Formula, Case, Method, Remark, Result
Zr in place of one Mo atom 1.7 Å below the Si-terminated hexagonal MoSi2(10-11) surface, -, r2SCAN+rVV10 on rescaled rev-vdW-DF2 geometries, the same calculation in rev-vdW-DF2 missed its lab check on pure metals, "E_sub (Zr replacing Mo, solid Zr and Mo as references) -0.56 eV; E_segr from a like site at 4.6 Å depth to this site (negative if exothermic) -0.86 eV"
single Hf-for-Ti substitution 0.4 Å under the mixed Si–Ti termination of TiSi(210), axes labelled so that b < c < a, r2SCAN+rVV10 on rescaled rev-vdW-DF2 geometries, the same calculation in rev-vdW-DF2 missed its lab check on pure metals, "E_sub (Hf replacing Ti, solid Hf and Ti as references) 0.10 eV; E_segr from a like site at 5.1 Å depth to this site (negative if exothermic) 0.02 eV"
Zn on Ti's site in amorphous Ti35Al15N50, mean over sites, PBEsol on r2SCAN geometries, not checked against measurements; a learned potential made the glass, substitutional defect formation energy (bulk Zn and bulk Ti reservoirs) 2.87 eV
one tungsten atom incorporated substitutionally on the titanium sublattice 1.3 Å beneath the C49-TiSi2(021) surface terminated by silicon, a < c < b setting, r2SCAN+rVV10 on rescaled rev-vdW-DF2 geometries, the same calculation in rev-vdW-DF2 missed its lab check on pure metals; the real surface would probably be partly covered by its own adatoms, "E_sub (W replacing Ti, solid W and Ti as references) 1.39 eV; E_segr from a like site at 4.5 Å depth to this site (negative if exothermic) -0.22 eV"
single Pd-for-Ir substitution 4.4 Å under the mixed Al–Ir termination of IrAl(110), -, BEEF-vdW on rescaled rev-vdW-DF2 geometries, the same calculation in rev-vdW-DF2 missed its lab check on pure metals, "E_sub (Pd replacing Ir, solid Pd and Ir as references) 0.48 eV"
Mg in place of one Ni atom in the top plane of the ferromagnetic Ni(111) surface, -, BEEF-vdW on rescaled rev-vdW-DF2 geometries, the same calculation in rev-vdW-DF2 missed its lab check on pure metals, E_f(Mg_Ni) vs. solid Mg and FM bulk Ni -0.87 eV; E_segr from a like site at 4.0 Å depth to this site (negative if exothermic) -0.72 eV
"Rh-substituted ZrSi2(021) (Si-terminated, one Si → Rh, site depth 5.6 Å)", axes c < a < b, rev-vdW-DF2, this method missed its lab check on pure metals, "E_sub (Rh replacing Si, solid Rh and Si as references) 1.03 eV"
Li atom occupying an Ta site in amorphous Ta75Si25, averaged over the different sites, r2SCAN, not checked against measurements; a learned potential made the glass, substitutional defect formation energy (bulk Li and bulk Ta reservoirs) 0.94 eV